- SrPbTi2O6 [I-42m], +0.5% biaxial strain in the (001) plane: GGA-PBE calculated band gap 1.93 eV; vs expt.: Pb0.5Sr0.5TiO3 (alloy): optical gap 3.55 eV (film)